At the r²SCAN+rVV10 level, P63/mmc Ti(0001) on P-6m2 TaN(10-11), fit 2 shows an interfacial work of separation of 4.48 J m-2, a shortest distance across the interface of 2.24 Å and a contact potential difference of 0.414 eV.
At the r2SCAN meta-GGA level, Sr2PbTiO6 in P21/c shows a modulus of elasticity in shear of 77 GPa and a Young's modulus E of 198 GPa.
At the HSE06 + SOC level, an In<sub>x</sub>Ga<sub>1−x</sub>As (x = 0.6875)/In<sub>0.1875</sub>Al<sub>0.8125</sub>As<sub>0.625</sub>Sb<sub>0.375</sub> heterostructure, pseudomorphic on In<sub>0.75</sub>Al<sub>0.25</sub>As(001) shows an electron barrier from In<sub>0.6875</sub>Ga<sub>0.3125</sub>As into In<sub>0.1875</sub>Al<sub>0.8125</sub>As<sub>0.625</sub>Sb<sub>0.375</sub> of 1.12 eV, a hole barrier from In<sub>0.6875</sub>Ga<sub>0.3125</sub>As into In<sub>0.1875</sub>Al<sub>0.8125</sub>As<sub>0.625</sub>Sb<sub>0.375</sub> of 0.0174 eV, a calculated energy gap of In<sub>0.6875</sub>Ga<sub>0.3125</sub>As of 0.405 eV and a calculated energy gap of In<sub>0.1875</sub>Al<sub>0.8125</sub>As<sub>0.625</sub>Sb<sub>0.375</sub> of 1.54 eV.
According to DFT (PBEsol), orthorhombic Be<sub>2</sub>IrNb<sub>2</sub> in Immm, No. 71 has a mean atomic volume of 13 Å^3/atom.